Computed values

Compound	Case	Functional	Remark	Quadrupole coupling C_Q of ¹⁷O [MHz]	Field-gradient asymmetry η
a-InGaZnO₄ model prepared by cooling at 270 K/ps	O atom (bonded to 3 Ga; 2.93 Å from the defect) at an O vacancy (charge +2; the missing O was bonded to 1 Ga and 2 Zn; nearest metals Zn at 2.2 Å, Zn at 2.4 Å, Ga at 2.5 Å, Ga at 2.7 Å and Ga at 2.7 Å)	r2SCAN	such values missed their lab check; a learned potential made the glass; includes a lasting rearrangement of the glass	6.51	0.68